First-principles data

1. a-InGaZnO4 model prepared by cooling at 270 K/ps, O atom (bonded to 1 In, 1 Ga and 2 Zn; 2.76 Å from the defect) at an O vacancy holding one H (charge -1; as H on metal; the missing O was bonded to 1 In, 1 Ga and 2 Zn; nearest metals Ga at 1.9 Å, Zn at 2.1 Å, In at 2.3 Å, Ga at 2.4 Å and Zn at 2.5 Å): r2SCAN (remark: such values missed their lab check; a learned potential made the glass; metals trap two of the electrons, and in HSE06 such forms are almost never as stable as charge +1; the sign means little, as η is near 1) oxygen-17 quadrupolar coupling C_Q -3.35 MHz, EFG asymmetry parameter η 0.90